Sc₂MnFe₃ [R-3m], neutral Fe vacancy (V_Fe), Fe-rich
functional: DFT-r2SCAN
E_form: 2.1 eV

orthorhombic In₂W₃O₁₂, neutral O vacancy (V_O), O-rich
functional: DFT-r2SCAN
E_form: 4.8 eV

Zr4N5 [C2/m], neutral N vacancy, N-rich
functional: DFT-r2SCAN
E_form: 3.6 eV

ZrNiAl-type GdPdAl, neutral Al vacancy (V_Al), Al-rich
functional: DFT-r2SCAN
E_form: 2.0 eV

Sr₂Pt₂Sn [Fdd2], neutral Sr vacancy (V_Sr), Sr-rich
functional: DFT-r2SCAN
E_form: 2.2 eV

Co10Ge3O16 [R-3m], neutral O vacancy, O-rich
functional: DFT-r2SCAN
E_form: 3.8 eV

Sc₂GeO₅ [C2/c], neutral O vacancy (V_O), O-rich
functional: DFT-r2SCAN
E_form: 4.2 eV

Na₂Cu₂ThS₄ [C2/m], neutral Cu vacancy (V_Cu), Cu-rich
functional: DFT-r2SCAN
E_form: 0.5 eV

DyFeO3 [Pnma], neutral O vacancy, O-rich
functional: r²SCANh
E_form: 5.2 eV

LiNiNbO₄ [P4₃22], neutral O vacancy (V_O), O-rich
functional: r²SCAN+U
E_form: 5.9 eV

Ni3O4 [Cmmm], neutral Ni vacancy, Ni-rich
functional: r²SCAN+U
E_form: 4.5 eV

ThNbC₂ [R-3m], neutral C vacancy (V_C), C-rich
functional: DFT-r2SCAN
E_form: 0.4 eV

In₃Se₂S₂ [C2/m], neutral S vacancy (V_S), S-rich
functional: DFT-r2SCAN
E_form: 2.0 eV

RhO2 [P42/mnm], neutral O vacancy, O-rich
functional: DFT-r2SCAN
E_form: 3.1 eV

wolframite InNbO₄, neutral In vacancy (V_In), In-rich
functional: r²SCAN+rVV10
E_form: 9.1 eV

Zr₄MnCu [P4/mcc], neutral Zr vacancy (V_Zr), Zr-rich
functional: DFT-r2SCAN
E_form: 2.5 eV

KAu₃In₄ [P4/mmm], neutral K vacancy (V_K), K-rich
functional: DFT-r2SCAN
E_form: 2.0 eV

Hg₂W₂O₇ [P2/c], neutral O vacancy (V_O), O-rich
functional: DFT-r2SCAN
E_form: 3.4 eV

SrPd6Sb4 [P-6m2], neutral Sb vacancy, Sb-rich
functional: DFT-r2SCAN
E_form: 1.5 eV

langasite-type Ca₃Ga₃NbSi₂O₁₄, neutral O vacancy (V_O), O-rich
functional: DFT-r2SCAN
E_form: 4.9 eV

Ba₂InO [Cmcm], neutral In vacancy (V_In), In-rich
functional: r²SCAN+rVV10
E_form: 1.2 eV

PbTb₄Te₃ [Pm-3m], neutral Te vacancy (V_Te), Te-rich
functional: r²SCAN+rVV10
E_form: 4.3 eV

ZnTi6N4 [Cmcm], neutral N vacancy, N-rich
functional: DFT-r2SCAN
E_form: 3.8 eV

Pd7Sn4 [P3121], neutral Sn vacancy, Sn-rich
functional: DFT-r2SCAN
E_form: 1.6 eV